Simulation summary

At the DFT-HSE06 level, FeSi-type RuSi (-3% [001] uniaxial strain) (remark: without LO-TO splitting) shows a highest zone-center phonon of 468 cm-1.
According to DFT (LDA), Sr₂TeI₂ (P3̄m1, No. 164) has an electron effective mass of 0.45 m_e.
According to DFT-PBEsol, α-B (R3̄m, No. 166) (+2.25% [112̄0] uniaxial strain) has a lowest optical phonon at the zone centre (negative if imaginary) of 487.6 cm⁻¹, a mean electronic relative permittivity of 9.507 and a long-wavelength refractive index (mean over directions) of 3.083. Measurements on unstrained B (beta-rhombohedral, R-3m) find an electronic permittivity of 8.4 (polycrystal, short-wavelength side of the 21 um absorption band). Measurements on unstrained B (phase not stated) find a refractive index of 3.4.
At the PET-OMat-S+D3(BJ) (machine-learned potential) level, ordered Cs₀.₅Na₀.₅LaO₂ (P6̄m2, No. 187) shows a lowest optical phonon at the zone centre (negative if imaginary) of 20.64 cm⁻¹.
According to PET-OMAD-S+D3(BJ) (machine-learned potential), Ca₅As₅P₃ (Cm, No. 8) has a formation energy of -0.91 eV/atom.
According to PET-MAD-S 1.6 (machine-learned potential), NaBO₂ (I4̄2d, No. 122) (remark: without LO-TO splitting) has a highest zone-center phonon of 988 cm-1.
At the DFT (LDA) level, CdZn4SSe4 (I-4m2) shows a volume of 22.2 Å³/atom.
At the r2SCAN+rVV10 level, TiNbAgAl5 (P4/mmm) (on the lattice of TiNbCuAl5) shows a density of states within about 0.2 eV of the Fermi level of 0.690 states/eV per atom.
At the vdW-DF3-opt2 level, Al₃NPAs (Imm2, No. 44) shows a calculated band gap of 0.44 eV.
At the RPA@r2SCAN level, TaNi (P4/nmm) shows a formation energy of -0.22 eV/atom.
According to DFT-r2SCAN, GaAgGeS₄ (I4̄, No. 82) has a volume of 22.7 Å³/atom.
According to DFT-PBEsol, ordered In₀.₈Ga₀.₂As₀.₂Sb₀.₈ (R3m, No. 160) (external pressure of 1.5 GPa) has a volume of 31.2 Å³/atom.